First-principles data

We ran DFT-LDA on AlNbCN (space group P3m1) (remark: doubtful: it includes the strain energy of another functional's geometry) and found that its formation energy per atom is -0.67 eV atom⁻¹.
We ran DFT (r2SCAN) on the (001) surface of La₃PSe₂ (space group Immm) (6.4 Å film) and found that its E_surf is 0.81 J/m^2.
When Sb substituting for Ge (next to 2 Ge and 2 Sn) in Sn3Ge5 (space group P-4m2) (1 in 20) is calculated with DFT (r2SCAN), the a-axis length is 4.294 Å, the cell parameter along the c axis is 12.10 Å, the ⟨d⟩ from the doped site to its 4 NNs is 2.771 Å and the change in cell volume per atom is 2.188 %.
We ran DFT-LDA on the (110) surface of CaPtP (space group Pmc2₁) (11.5 Å film) and found that its E_vac − E_CBM is 3.77 eV.